Simulation summary

* β-silicon nitride, Hg on the Si site (Hg_Si), charge state 0, S = 1, approximately Cs symmetry: PBEsol on HSE06 geometries total spin-up minus spin-down population of the Hg atoms 0.13 electrons, total spin-up minus spin-down population of the N atoms 1.82 electrons, total spin-up minus spin-down population of the Si atoms 0.04 electrons
* α-quartz silica (P3221), Hg on the Si site (Hg_Si), defect charge +1, electron spin 3/2, point symmetry ~C1: HSE06 (remark: a lower, rearranged state exists; the ground state is unsure) total spin-up minus spin-down population of the Hg atoms 0.09 electrons, total spin-up minus spin-down population of the O atoms 2.93 electrons, total spin-up minus spin-down population of the Si atoms -0.02 electrons